formula, symmetry, method, calculated band gap [eV]
CdNaAsO₄, #62, HSEsol, 3.7